{"formula": "TiMo4S8Se2", "case": "neutral Se-on-Mo antisite (site 3 of 4) in a sheet, 30-atom supercell", "xc": "r2SCAN+SOC", "remark": "doubtful", "workfunction [eV]": 5.7}
{"formula": "Zr4InC2S(11-20)", "sg": "P-6m2", "case": "8.4 Å thick", "xc": "WC", "workfunction [eV]": 2.7}